crystal & space group & theory & result \\
\hline
Zr4Bi2Sb & I-42d & r2SCAN meta-GGA & interband ε2 (3 eV) 12; interband ε2 (5 eV) 11 \\
HgLiCl$_3$ & No. 36 & r2SCAN+rVV10 shifted to the HSE06 gap & onset of direct absorption at 1 per μm 3.53 eV; calculated onset above band gap 0.30 eV; onset of direct absorption at 10 per μm 4.35 eV; direct absorption at 589 nm 0.00 per μm; efficiency of an ideal solar cell 0.5 μm thick by direct absorption 1.2 % \\